Compound, Symmetry, System, Theory, Computed smallest valence-to-conduction band gap at the same k-point [eV]
magnesium cadmium sulfide MgCd2S3, P-3m1, (0001) in-plane biaxial strain of +1.5%, RS-DDH, 2.575
K2ScSbTe3S, Pm, -1.2% [001] uniaxial strain, HSEsol, 1.978